Computed values

FeNbF6 (space group Fm-3m), neutral Nb vacancy, 32-atom cell, from the pure elements / r2SCAN (remark: doubtful: the run may have ended in a false, metastable or unconverged electronic or spin state) / formation energy: 6.03 eV